{"formula": "Fe2Ni5Pd5", "sg": "Pmmm", "case": "Pmmm order with 33% unlike pairs", "xc": "PBEsol", "density of states within about 0.4 eV of the Fermi level [states/eV per atom]": 1.037, "spin polarisation near the Fermi level [%]": -48.78, "largest spin moment on one atom [μB]": 3.208, "energy relative to the Pmmm order with 67% unlike pairs [meV/atom]": 3.847}